| Compound | System | Method | Remark | E$_{vac}$ − E$_{CBM}$ [eV] |
|---|---|---|---|---|
| Se$_{2}$W | sheet | rSCAN | - | 3.7 |
| SbCl3 | sheet | DFT-HSE06 | - | 4.0 |
| W2Se3S | sheet | WC | - | 3.8 |
| Br$_{2}$Pb | sheet | optB88-vdW | - | 4.5 |
| BrLi | sheet, ε$_{biax}$ = +1.6% in plane | HSE06@PBE | - | 1.7 |
| Cl$_{2}$Co | sheet, ε$_{biax}$ = +3.6% in plane | DFT-r2SCAN | - | 5.4 |
| SnSb2Te4 | sheet, -1.2% biaxial strain in its plane | DFT-HSE06 | - | 4.1 |
| AsNiS$_{3}$ | sheet | DFT-PBEsol | - | 4.9 |
| O$_{2}$Ti | sheet | DFT-PBE | - | 5.4 |
| Br$_{2}$Ni | sheet, uniaxial strain ε$_{yy}$ = +1%, y in-plane and ⊥ shortest lattice vector | DFT-PBEsol | - | 5.2 |
| MgCdCl4 | sheet | DFT-r2SCAN | - | 3.3 |
| ordered InSe$_{0.5}$S$_{0.5}$ | sheet, ε$_{biax}$ = +1% in plane | HSE06@PBE | doubtful | 4.4 |
| Sb$_{3}$ScSe$_{4}$Te$_{2}$ | sheet | DFT-PBE | doubtful | 4.3 |
| ordered GaSe$_{0.25}$S$_{0.75}$ | sheet, uniaxial strain ε$_{yy}$ = -0.8%, y in-plane and ⊥ shortest lattice vector | DFT-PBEsol | doubtful | 3.8 |
| ordered In$_{0.75}$Ga$_{0.25}$S | sheet | HSE06@PBE | doubtful | 4.2 |
| BiGeInTe$_{4}$ | sheet | DFT-HSE06 | doubtful | 5.1 |
| Se$_{4}$SnZr | sheet, ε$_{biax}$ = -0.75% in plane | DFT-HSE06 | - | 6.0 |
| BrIn$_{2}$P | sheet | DFT-PBE | - | 5.3 |
| GeS | sheet, +1.2% uniaxial strain in its plane, at right angles to a shortest lattice vector | DFT (LDA) | - | 3.6 |
| P2SeS2 | sheet, on the lattice of As2SeS2 | DFT-HSE06 | - | 3.4 |
| WSTe | sheet, +1% biaxial strain in its plane | DFT-r2SCAN | doubtful | 3.3 |
| HfSSe$_{3}$Sn | sheet, ε$_{biax}$ = +1.5% in plane | DFT-HSE06 | - | 6.2 |
| BiSbTe$_{4}$Zn | sheet | DFT-PBEsol | - | 4.4 |
| Bi$_{2}$Sb$_{2}$Se$_{3}$Te$_{3}$ | sheet | DFT-HSE06 | doubtful | 4.7 |